Calculated properties

compound; space group; case; method; remark; surface energy [J/m²]
(100) IrPdSi₂ surface; Pmn2₁, orthorhombic; d_slab = 7.0 Å; r2SCAN meta-GGA; doubtful: it includes the strain energy of another functional's geometry; 1.99
(001) tetragonal lanthanum orthoniobate surface; -; d_slab = 8.6 Å; WC; -; 0.77
(110) HfTaC₂ surface; P4/mmm, tetragonal; d_slab = 6.8 Å; PET-MAD-S 1.6 (machine-learned potential); -; 1.74
(110) Heusler Co₂MnGa surface; Fm3̄m, cubic; d_slab = 4.0 Å; DFT (PBEsol); -; 2.43